Simulation summary

DFT-HSE06 predicts that AgCu3I4 in P-43m (remark: doubtful: it includes the strain energy of another functional's geometry) has an alloy formation enthalpy from the F-43m parent compounds CuI and AgI of 8.721 meV per atom.